DFT results

PBE0-D3(BJ)//ωB97X-D3(BJ) gives the vapor-phase elimination of atomic Cl from SnCl2(OH2) to give SnCl(OH2) (remark: not checked against measurements) a bond dissociation energy at 0 K of 4.15 eV.
B2GP-PLYP-D3(BJ)//ωB97X-D3(BJ) predicts that the gas-phase dissociation Mo(iPrCp) → Mo + iPrCp (remark: not checked against measurements) has a bond dissociation energy at 0 K of 2.44 eV.
B2GP-PLYP-D3(BJ)//ωB97X-D3(BJ) predicts that the gas-phase dissociation Mo(cod)(CO)4 → Mo(CO)4 + cod (cod: 1,5-cyclooctadiene) (remark: not checked against measurements) has a bond dissociation energy at 0 K of 2.58 eV.
B2GP-PLYP-D3(BJ)//ωB97X-D3(BJ) predicts that the vapor-phase elimination of atomic Br from TaCl3Br to give TaCl3 (remark: not checked against measurements; a ground state's spin is unsure) has a bond dissociation energy at 0 K of 3.78 eV.